Computed values

We ran DFT-PBEsol on ZnMg2O3 (I4/mmm) and found that its a is 2.996 Å, its c-axis length is 12.68 Å, its ρ is 4.728 g/cm^3, its mean NN distance is 2.105 Å, its distance from magnesium to the closest atom in its first coordination shell is 2.098 Å and its longest Mg–neighbour distance in the first coordination sphere is 2.119 Å.